| formula | system | method | remark | lower limit of log10 of the uptake rate on TiN(100) over that on Si3N4 (150 °C) | upper limit of log10 of the uptake rate on TiN(100) over that on Si3N4 (150 °C) |
|---|---|---|---|---|---|
| uncovered TiN(100) vs. amorphous Si₃N₄ functionalized with NH₂ at 4.3/nm² and NH at 4.3/nm² | initial uptake of (2,4-dimethylpentadienyl)(ethylcyclopentadienyl)ruthenium after the inhibitor aniline (100 Pa; a full layer wherever it stays), precursor pressure at the surface 10 Pa | transition-state theory on optB88-vdW//r2SCAN+rVV10 (no better than guessing on published processes) | r2SCAN+rVV10 missed its lab check on sticking probabilities; first steps on ideal surfaces, not a film's selectivity; one patch of a glass that a learned potential made; the limits are for a further step that takes 1 s or no time; the slab has a lower form; this approach missed its lab check on selectivity; uptake on Si3N4 may be too low; uptake on TiN(100) is rough | -57.1 | -49.1 |